Computed values

Li$_{2}$MnTeO$_{6}$ [R3], point defect P$_{\mathrm{O}}$ (site 2 of 2), doped with 8.33% phosphorus
functional: AK13
total spin moment per cell: 6.998 Bohr magnetons
maximum spin magnetic moment on a single atom: 3.327 Bohr magnetons

In6N5As [P31m], neutral As interstitial, 36-atom cell, from the pure elements
functional: r²SCAN
formation energy: 3.66 eV

UAu$_{2}$Al$_{2}$ [Cmme], point defect La$_{\mathrm{U}}$, substitution level 1/6
functional: LDA
remark: not the ground state; doubtful: it includes the strain energy of another functional's geometry
substitution energy E$_{sub}$: -2.72 eV

WC-type molybdenum mononitride [P$\bar{6}$m2], point defect Na$_{\mathrm{Mo}}$, substitution level 1/27
functional: HSE
remark: doubtful
substitution energy E$_{sub}$: -0.98 eV